DFT results

formula  symmetry  case  functional  workfunction [eV]  measured
LuTiB4 (0001)  P6/mmm  -  r2SCAN meta-GGA  3.27  -
Nb2Cr2C3 (023)  Cmcm  -  r2SCAN meta-GGA  3.97  -
Nb4Co4Si7  I4/mmm  (310) surface, no spin  r2SCAN meta-GGA  4.60  -
Rh6In2Si (211)  Fm-3m  -  r2SCAN meta-GGA  4.66  -
Li2HgBi  Fm-3m  (331) surface  r2SCAN+rVV10  4.05  -
Zr4N (10-2)  P2/m  -  r2SCAN meta-GGA  3.81  -
Pr3Mo2N6 (101)  I4/mmm  -  r2SCAN meta-GGA  3.17  -
NbPd7  I4/mmm  (116) surface  r2SCAN meta-GGA  4.86  -
Ni2Bi3  P63/mmc  (0001) surface, no spin  r2SCAN meta-GGA  4.29  -
CaMg4Au2 (310)  P42/mnm  -  r2SCAN meta-GGA  3.51  -
ThIr2Si2 (112)  P4/nmm  -  r2SCAN meta-GGA  4.06  -
Hf3MoZn2 (10-13)  P-3m1  -  r2SCAN meta-GGA  3.71  -
HgTl5Te2 (010)  Pbam  -  r2SCAN meta-GGA  3.47  -
GaZr3N4 (110)  Pm-3m  -  r2SCAN meta-GGA  2.59  -
Sm8Sb3O8  C2/m  (401) surface  r2SCAN meta-GGA  3.03  -
HfCrB4 (10-13)  P6/mmm  -  r2SCAN meta-GGA  4.42  -
Y3Cu2Ga9 (001)  Immm  -  r2SCAN meta-GGA  3.87  -
Tm2Hg (110)  I4/mmm  -  r2SCAN+rVV10  3.41  -
Sc5Co2 (111)  C2/c  NM calculation  r2SCAN meta-GGA  2.92  -
Ta4FeGa  P4/mcc  (111) surface  r2SCAN meta-GGA  4.18  -
HoAlGe (010)  Cmcm  -  r2SCAN+rVV10  4.29  -
Y5Ga3 (10-12)  P63/mcm  -  r2SCAN meta-GGA  3.44  -
LiSn2Te3 (10-13)  P-3m1  -  r2SCAN+rVV10  4.64  -
Y3Co2Ge7 (151)  Cmmm  NM calculation  r2SCAN meta-GGA  4.02  -
V6Mo5Fe (011)  Immm  -  r2SCAN meta-GGA  3.89  -
W2OsB2  Pnnm  (110) surface  r2SCAN meta-GGA  4.81  -
C49 ZrSi2 (130)  -  -  r2SCAN meta-GGA  4.22  ZrSi2 (Cmcm): work function 3.95 eV
HfTiSb  Pnma  (210) surface  r2SCAN meta-GGA  3.88  -
Ac3Zn2Si4 (40-1)  C2/m  -  r2SCAN+rVV10  3.44  -
NbCoSi (112)  Pnma  NM calculation  r2SCAN meta-GGA  4.55  -
Pd2GaTe (100)  P21/c  -  r2SCAN meta-GGA  4.75  -
HfCoAl2 (130)  Cmcm  NM calculation  r2SCAN meta-GGA  4.19  -